DFT results

Q: What does r²SCAN give for the C-H pair (C_O–Hᵢ) in monoclinic HfO₂ (P2₁/c) (charge -1, at a 4-fold site of O, C1 symmetry, atom: the defect's C, with 1 H, 4 Hf and 3 O as neighbours)?
A: The maximum eigenvalue of the atom's 3×3 on-site Hessian block (all other atoms frozen) is 45.9 eV/Å², the second-largest eigenvalue of the single-atom Hessian (all other atoms frozen) is 23.4 eV/Å² and the lowest eigenvalue of the single-atom Hessian (all other atoms frozen) is 14.4 eV/Å².